α-quartz SiO2 (space group P3221), interstitial C, charge +1, spin 1/2, about C1 symmetry, nucleus: O with 2 Si at 1.58 to 1.64 Å, 3.87 Å from the atom with the most spin
functional: HSE06
remark: a lower, rearranged state exists
Fermi contact hyperfine coupling a_iso of ¹⁷O: -11.6 MHz
¹⁷O anisotropic HFCC A_aniso (A∥ = A_iso + 2A_aniso): -4.67 MHz
eQV_zz/h at the ¹⁷O nucleus: -5.10 MHz
nuclear quadrupole coupling asymmetry η: 0.13
net spin within the atom's Voronoi cell: 0.025 electrons
PAW-sphere s spin population of the atom: 0.001 electrons

monoclinic hafnium oxide, Si–H defect pair (Si_Hf–Hᵢ), charge 0, spin 1/2, about C1 symmetry, nucleus: O with 3 Hf at 2.10 to 2.18 Å, 2.55 Å from the atom with the most spin
functional: r2SCAN on HSE06 geometries
remark: this charge is never the stable one; in a test radical the isotropic part was over 25% off the all-electron value
Fermi contact hyperfine coupling a_iso of ¹⁷O: -26.6 MHz
¹⁷O anisotropic HFCC A_aniso (A∥ = A_iso + 2A_aniso): -5.01 MHz